Calculated properties

1. amorphous InGaZnO4 of low density (4.75 g/cm³), O atom (bonded to 2 In and 1 Ga; 3.79 Å from the defect) at an O vacancy holding two H (charge +2; as one H on metal and a hydroxyl; the missing O was bonded to 1 In and 3 Zn; nearest metals Zn at 1.9 Å, In at 1.9 Å, Zn at 2.0 Å, Zn at 3.1 Å and Zn at 3.2 Å): HSE06 on r²SCAN geometries (remark: such values missed their lab check; a learned potential made the glass) C_Q(¹⁷O) 6.11 MHz